DFT results

With r²SCAN, we obtain for Ta₃NbP₄ in C2 an energy of mixing from NbP and TaP in the I41md structure of -1.347 meV/atom. Calculations on TaNbP2 in Pc with HSE06 (remark: doubtful: it includes the strain energy of another functional's geometry) yield an energy of mixing from NbP and TaP in the I41md structure of -1.062 meV/atom.